Calculated properties

## (2×1) reconstruction of clean Si(001), band of the antisymmetric Si-H stretch of SiH3 bonded to Ge (2 modes per cell) at the reacting site after the step SiH4(g) → SiH3* + H* (at neighbouring atoms of two dimers in one row (bare Ge and bare Ge)), cell area 2.4 nm²
r2SCAN+rVV10 results
remark: the product may have lower forms
ω_harm (intensity-weighted mean): 2229 cm⁻¹
anharmonicity-corrected wavenumber (Morse model): 2152 cm⁻¹
ν̃_harm with H replaced by ²H: 1611 cm⁻¹

## (101) surface of α-cristobalite SiO2 with 4.9 Q³ silanols/nm², band of the antisymmetric Mo-Cl stretch of Cl bonded to Mo (the lower in wavenumber of 2 such; one mode per cell) at the reacting site before the step O-MoCl4* + H2O + H2O → O-MoCl3(OH)* + HCl + H2O (earlier: MoCl5 binds at O-H and loses Cl as HCl), cell area 1.6 nm²
PBEsol results
remark: such values missed their lab check in r2SCAN+rVV10; less sure, as it couples to atoms that were held
ν̃_harm: 384 cm⁻¹